Formula	Method	Remark	Result
Cu2MgSiS4(010) deposited on Ca2PI(0001)	r2SCAN+rVV10	-	work of interfacial separation 0.18 J m-2; shortest film–substrate distance 3.41 Å; interface dipole potential step ΔV 0.36 eV
film of copper zinc germanium sulfide (110) on YNiSb(110)	r2SCAN+rVV10 with HSE06 band edges	-	VBM of the film relative to the substrate -0.81 eV; CBM of the film relative to the substrate 0.45 eV
film of thallium(0001) on spinel-structured magnesium gallate (001)	r2SCAN+rVV10	this method failed a lab check: a work of adhesion's change between two substrates	work of separation (WoS) 0.51 J m-2; work of adhesion W_ad (at most 2γ_metal) 0.51 J m-2; wetting angle θ 85 degrees
Zn on Ge(110)	r2SCAN with HSE06 band edges	-	φ_Bn 0.58 eV; φ_Bp 0.07 eV
trititanium aluminide (0001) deposited on dimolybdenum nitride (001)	r2SCAN+rVV10	-	work of interfacial separation 4.08 J m-2; shortest film–substrate distance 2.06 Å; work function of the film minus that of the substrate 0.45 eV
film of zinc tin antimonide (100) on indium arsenide (100), coincidence cell 3	r2SCAN+rVV10	not checked against measurements	VBM of the film relative to the substrate 0.65 eV; CBM of the film relative to the substrate 0.68 eV
SrNbO3(010) deposited on SrZn2P2(10-11)	r2SCAN+rVV10	this method failed a lab check: work of separation	work of interfacial separation 1.27 J m-2
film of zinc telluride (100) on indium phosphide (100), coincidence cell 2	hybrid DFT (HSE06)	-	VBM of the film relative to the substrate 0.65 eV
Ge0.96875Sn0.03125/Si0.625Ge0.375 on Ge(001)	HSE06 with spin–orbit coupling	-	CBM of the second layer relative to the first layer -0.426 eV; VBM of the first layer relative to the second layer 0.414 eV; calculated bandgap of the first layer 0.614 eV; calculated bandgap of the second layer 0.602 eV
tungsten diselenide (0001) deposited on AgLaOS(001)	r2SCAN+rVV10	-	work of interfacial separation 0.66 J m-2; shortest film–substrate distance 2.55 Å; interface dipole potential step ΔV -0.28 eV
trinickel boride deposited on gallium antimonide (100)	r2SCAN with HSE06 band edges	this method failed its lab check	φ_Bn 0.35 eV; φ_Bp 0.19 eV
film of manganese(II) oxide (100) on silver aluminum selenide (101)	r2SCAN+rVV10 with HSE06 band edges	-	VBM of the film relative to the substrate -0.63 eV; CBM of the film relative to the substrate 0.07 eV
dysprosium chloride (010) deposited on lead sulfide (111)	r2SCAN+rVV10	-	work of interfacial separation 0.16 J m-2; shortest film–substrate distance 3.47 Å; interface dipole potential step ΔV 0.02 eV
SrNb4O6(001)/zinc gallate (100)	r2SCAN+rVV10 with HSE06 band edges	this method failed a lab check: a barrier's change between two metals on one substrate	φ_Bn 1.42 eV; φ_Bp 3.00 eV
Pm-3m HoTl(110) on Pm-3m Ca3PN(110)	r2SCAN+rVV10 with HSE06 band edges	this method failed a lab check: a barrier's change between two metals on one substrate; 4f levels left out	φ_Bn 0.90 eV; φ_Bp 0.72 eV
film of Y2MoO6(100) on AlGaN2(100) [wurtzite (11-20)]	r2SCAN+rVV10 with HSE06 band edges	-	VBM of the film relative to the substrate -0.54 eV; CBM of the film relative to the substrate -1.60 eV